* tetragonal AgCa<sub>2</sub>GaTe<sub>4</sub> in I-42m: optB88-vdW (remark: doubtful: it includes the strain energy of another functional's geometry) ΔE<sub>f</sub> -0.79 eV/atom